Calculated properties

Crystal & Space group & Theory & Result \\
\hline
Ba2Au3Zn4Sn & P-4m2 & r2SCAN meta-GGA & Im ε_inter at ħω = 0.5 eV 61; Im ε_inter at ħω = 0.75 eV 43; Im ε_inter at ħω = 1 eV 33; Im ε_inter at ħω = 1.25 eV 32; Im ε_inter at ħω = 1.5 eV 30; Im ε_inter at ħω = 2 eV 19 \\
Tc3Ru & P63/mmc & r2SCAN meta-GGA & Im ε_inter at ħω = 0.5 eV 118; Im ε_inter at ħω = 0.75 eV 61; Im ε_inter at ħω = 1 eV 42; Im ε_inter at ħω = 1.25 eV 36; Im ε_inter at ħω = 1.5 eV 31; Im ε_inter at ħω = 2 eV 34 \\
MnNiCu2 & I-4m2 & r2SCAN meta-GGA & Im ε_inter at ħω = 0.5 eV 5.9; Im ε_inter at ħω = 0.75 eV 4.9; Im ε_inter at ħω = 1 eV 17; Im ε_inter at ħω = 1.25 eV 28; Im ε_inter at ħω = 1.5 eV 23; Im ε_inter at ħω = 2 eV 18 \\
intermetallic BaAuBi3 & Pmn2_1 & r2SCAN+rVV10 & Im ε_inter at ħω = 3 eV 13; Im ε_inter at ħω = 5 eV 5.8 \\
TmNiP & P63/mmc & r2SCAN meta-GGA & Im ε_inter at ħω = 0.5 eV 23; Im ε_inter at ħω = 0.75 eV 15; Im ε_inter at ħω = 1 eV 17; Im ε_inter at ħω = 1.25 eV 15; Im ε_inter at ħω = 1.5 eV 13; Im ε_inter at ħω = 2 eV 16 \\
intermetallic Sc2PtIn & P4/mmm & r2SCAN meta-GGA & Im ε_inter at ħω = 0.5 eV 32; Im ε_inter at ħω = 0.75 eV 34; Im ε_inter at ħω = 1 eV 32; Im ε_inter at ħω = 1.25 eV 19; Im ε_inter at ħω = 1.5 eV 18; Im ε_inter at ħω = 2 eV 14 \\
intermetallic CaIrAl & Pbcm & r2SCAN meta-GGA & Im ε_inter at ħω = 0.5 eV 59; Im ε_inter at ħω = 0.75 eV 28; Im ε_inter at ħω = 1 eV 21; Im ε_inter at ħω = 1.25 eV 22; Im ε_inter at ħω = 1.5 eV 19; Im ε_inter at ħω = 2 eV 18 \\
Y4GeSe3 & I4/mmm & r2SCAN meta-GGA & Im ε_inter at ħω = 3 eV 6.7; Im ε_inter at ħω = 5 eV 7.0 \\